Simulation summary

formula & space group & theory & result \\
\hline
tetragonal CuInSnSe$_4$ & I$\bar{4}$ & DFT-HSE06 & electronic contribution to the dielectric constant 7.76; refraction index 2.78; birefringence Δn 0.049; sub-bandgap reflectance 0.222; electronic dipole polarizability 30.5 Å³ per formula unit \\
orthorhombic CdBeTe$_2$ & Pna2$_1$ & r²SCAN and r²SCAN+rVV10 & electronic contribution to the dielectric constant 7.27; ionic dielectric constant ε$_{ion}$ 2.42; refraction index 2.70; birefringence Δn 0.065; sub-bandgap reflectance 0.211; electronic dipole polarizability 17.9 Å³ per formula unit \\
orthorhombic BiRuO$_4$ & Cmcm & DFT-HSE06 & electronic contribution to the dielectric constant 10.4; refraction index 3.22; birefringence Δn 0.636; sub-bandgap reflectance 0.276; electronic dipole polarizability 14.1 Å³ per formula unit \\
rhombohedral Ni$_2$Fe$_3$P$_6$TeO$_{24}$ & R3 & DFT-HSE06 & electronic contribution to the dielectric constant 3.44; refraction index 1.85; birefringence Δn 0.023; sub-bandgap reflectance 0.090; electronic dipole polarizability 46.7 Å³ per formula unit \\